Computed values

crystal  system  theory  remark  result
non-crystalline SiO2 with 4.1 surface OH groups per square nanometer  reaction O-H* + Ru(tmm)(CO)3 → O-Ru(CO)3(tmm·H)* (Ru(tmm)(CO)3 = tricarbonyl(trimethylenemethane)ruthenium) at a full inhibitor layer of butyltrihydroxysilane (bound by Si(nBu)(OH)3 + H* → SiC4H11O2* + H2O; 2.8 per nm²), at a gas pressure of 10 Pa, in a 1.45 nm² simulation cell  transition-state theory on HSE06-D3(BJ)//r2SCAN+rVV10  not checked against measurements; from a constrained structure, not a true saddle; one patch of a glass that a learned potential made; the slab has a lower form; the true top may be higher; with estimated vibrations  Arrhenius activation energy of the reaction from the adsorbed state at 250 °C 0.67 eV; log10 k_fwd (k_fwd in s⁻¹, adsorbed reactant) at 250 °C 5.5; lg(k_rev/s⁻¹), T = 250 °C 11.4; lg(rf / s⁻¹) per site, reverse reaction excluded, T = 250 °C -2.5
OH- and NH-terminated β-Si3N4(0001) (6.0 OH/nm², 6.0 NH/nm²)  reaction C4H12NSi* + H2 → C4H13NSi + H* at a full inhibitor layer of bis(dimethylamino)dimethylsilane (bound by SiMe2(NMe2)2 + H* → SiC4H12N* + C2H7N; 2.0 per nm²), at a gas pressure of 10 Pa, in a 1.50 nm² simulation cell  transition-state theory on optB88-vdW//r2SCAN+rVV10  r2SCAN+rVV10 missed its lab check on layers' densities and losses; the slab has a lower form  Arrhenius activation energy of the reaction from the adsorbed state at 250 °C 2.61 eV; log10 k_fwd (k_fwd in s⁻¹, adsorbed reactant) at 250 °C -16.4; lg(k_rev/s⁻¹), T = 250 °C -1.5; Ea for desorption of the gaseous product (Arrhenius, 250 °C) 0.64 eV; log10(k_des/s⁻¹) of the gaseous product at 250 °C 10.6; log10 of the probability of reaction per gas-surface collision at 250 °C -27.5